DFT results

compound & symmetry & system & functional & remark & result \\
\hline
SiGe₁₃ & I-4m2 & - & PET-OMat-S (machine-learned potential) & - & lowest zone-center optical phonon frequency (negative if imaginary) 49.06 cm^-1; average κL at 300 K 30.89 W m⁻¹ K⁻¹; κph(300 K) perpendicular to the c axis 35.91 W m⁻¹ K⁻¹; orientation-averaged phonon thermal conductivity at 300 K for isotopically pure material 33.99 W m⁻¹ K⁻¹ \\
Rb₂LiScF₆ (rubidium lithium scandium fluoride) & Fm-3m & - & DFT (PBEsol) & - & lowest zone-center optical phonon frequency (negative if imaginary) 98.21 cm^-1 \\
Cu-Al compound Cu₂Al & Fm-3m & - & DFT (PBEsol) & - & lowest zone-center optical phonon frequency (negative if imaginary) 144.2 cm^-1 \\
Pt-Cu compound PtCu₃ & Pm-3m & - & hybrid DFT (HSE06) & - & lowest zone-center optical phonon frequency (negative if imaginary) 138.8 cm^-1 \\
Pb₃Zn₂Te₅ (lead zinc telluride) & C2/m & - & DFT (PBEsol) & - & lowest zone-center optical phonon frequency (negative if imaginary) -58.06 cm^-1 \\
RbK3Se2 & P-4m2 & - & DFT (PBEsol) & - & lowest zone-center optical phonon frequency (negative if imaginary) 63.70 cm^-1; mean high-frequency relative permittivity 3.378; average κL at 300 K 1.476 W m⁻¹ K⁻¹; κph(300 K) perpendicular to the c axis 1.566 W m⁻¹ K⁻¹; lattice thermal conductivity κL along c at 300 K 1.294 W m⁻¹ K⁻¹; orientation-averaged phonon thermal conductivity at 300 K for isotopically pure material 1.483 W m⁻¹ K⁻¹ \\
Ru₂Si (ruthenium silicide) & I4/mmm & constrained to the Pt₂Si lattice & MACE-MPA-0 (machine-learned potential) & doubtful & lowest zone-center optical phonon frequency (negative if imaginary) 118.5 cm^-1 \\
Zr-Zn compound Zr₅Zn & P4/mmm & - & DFT (PBEsol) & - & lowest zone-center optical phonon frequency (negative if imaginary) 62.85 cm^-1; ρab (phonon-limited, 300 K) 53.38 μΩ·cm; 300 K lattice-scattering resistivity along c 136.7 μΩ·cm; λ 0.937; electron MFP at 300 K 1.863 nm \\
Ru-Pb compound RuPb₂ & I4/mcm & pressurized to 3 GPa & PET-MAD-S 1.6 (machine-learned potential) & - & lowest zone-center optical phonon frequency (negative if imaginary) 58.17 cm^-1 \\
LaYTl₂S₄ (lanthanum yttrium thallium sulfide) & P2/m & - & DFT (r2SCAN) & - & lowest zone-center optical phonon frequency (negative if imaginary) 29.65 cm^-1; mean high-frequency relative permittivity 6.397; n_avg (long-wavelength limit, mean over directions) 2.529 \\
InGa₂AsSb₂ & Imm2 & - & DFT (r2SCAN) & - & lowest zone-center optical phonon frequency (negative if imaginary) 47.37 cm^-1 \\
Ir-Al compound IrAl₇ & Cmmm & - & hybrid DFT (HSE06) & - & lowest zone-center optical phonon frequency (negative if imaginary) 89.37 cm^-1 \\
Cd7S4TeSe2 & Cm & - & SevenNet-l3i5 (machine-learned potential) & - & lowest zone-center optical phonon frequency (negative if imaginary) 26.28 cm^-1 \\
H₄GeNCl₃ & R3 & pressurized to 2 GPa & PBEsol+D3(BJ) & - & lowest zone-center optical phonon frequency (negative if imaginary) 59.62 cm^-1 \\
HfZrC & P3m1 & - & PET-OMAD-S (machine-learned potential) & - & lowest zone-center optical phonon frequency (negative if imaginary) 155.1 cm^-1 \\
Sc3GeSe2 & Immm & +3% uniaxial strain along [100] & MACE-MPA-0 (machine-learned potential) & - & lowest zone-center optical phonon frequency (negative if imaginary) 95.73 cm^-1 \\